Simulation summary

PdTiGe in P-62m, hexagonal, (10-10) surface plane, slab thickness = 18.9 Å | PET-OMAD-S (machine-learned potential) | surface energy γ 1.7 J/m2
BP in P63/mmc, hexagonal | DFT (r2SCAN) | calculated bandgap 0.2 eV [observed: BP (zinc blende, F-43m): band gap 2.0 eV]
SnCdLa2O6 in P21/c, monoclinic, (001) surface plane, slab thickness = 9.0 Å | DFT (PBEsol) | ionisation energy 5.6 eV
ordered Zr0.5Ti0.5PdSn in P-4m2, tetragonal | DFT (PBEsol) | calculated widest gap in the density of states around EF 0.490 eV | calculated energy gap between occupied and unoccupied states 0.490 eV
Ag2InSb in Pmm2, orthorhombic | DFT (PBEsol) | electronic density of states near the Fermi level (within about 0.4 eV) 0.354 states/eV per atom
ordered Zr0.5Ti0.5C in Pmmn, orthorhombic, (010) surface plane, slab thickness = 9.6 Å | DFT (PBEsol) | mean nearest-neighbour (NN) spacing 2.002 Å | slab thickness d between the centres of the outermost atoms 8.555 Å | minimum distance between any two atoms 1.591 Å
Ga2AlAs3 in Cm, neutral Ga-on-Al antisite, 30-atom cell, from the pure elements | DFT (PBE) (remark: doubtful) | defect formation energy 0.3 eV
CrCsAsPTe7 in P1, triclinic | PW91 | maximum local spin moment 3.009 μB